BaSr<sub>2</sub>Al<sub>2</sub>MoO<sub>9</sub> (space group P-3m1, #164) by DFT (LDA) (remark: doubtful: it includes the strain energy of another functional's geometry) => enthalpy of mixing ΔH<sub>mix</sub> from the P-3m1 end members Sr<sub>3</sub>Al<sub>2</sub>MoO<sub>9</sub> and Ba<sub>3</sub>Al<sub>2</sub>MoO<sub>9</sub> 10.05 meV atom⁻¹